Computed values

orthorhombic lanthanum lutetium oxide, (001) biaxial strain, ε = +2% / DFT (r2SCAN) / length of lattice vector a: 6.129 Å / lattice constant b: 8.540 Å / cell length c: 5.718 Å / D_calc: 8.031 g/cm³ / mean NN distance: 2.249 Å / shortest Lu–X distance (X in the first shell): 2.204 Å
Nb-Zr compound NbZr3 [Pmm2] / DFT (r2SCAN) / cell volume per atom: 21.8 A^3/atom
ordered LiGaS0.5Te1.5 [C2] / DFT-PBEsol / m_e*: 0.44 m_0
Hf-V-Zn compound HfVZn [P4/nmm] / PET-OMat-S (machine-learned potential) / cell volume per atom: 16.8 A^3/atom